First-principles data

compound & space group & system & method & remark & result \\
\hline
SrCaSmBiO$_6$ & P-1 & - & r2SCAN+rVV10 & 4f moments left out & magnetic moment 0.00 μ_B/atom \\
Pd$_3$As & I-4 & - & r²SCAN & - & E$_{form}$ -0.37 eV/atom \\
Nb$_{13}$V$_{26}$C$_{26}$O & R3 & NSP calculation & r²SCAN & - & E$_{form}$ -0.60 eV/atom \\
Cu$_2$ScO$_4$ & C2/c & - & r²SCAN & - & calculated density 5.67 g/cm3; energy above the convex hull of competing phases 4 meV/atom; cohesive energy of the solid 5.13 eV/atom \\
ordered Mg$_{0.5}$Cd$_{0.5}$Se & Pmn2$_1$ & - & HSE & - & computed E$_{gap}$ 2.38 eV \\
LiBiBr$_4$ & C2/m & - & r²SCAN & - & bulk elastic modulus 10 GPa \\
Y3AsSe2 & Immm & - & r²SCAN & - & bulk elastic modulus 82 GPa \\
Hf$_2$Fe$_7$ & C2/m & - & r²SCAN & - & magnetic moment 1.74 μ_B/atom \\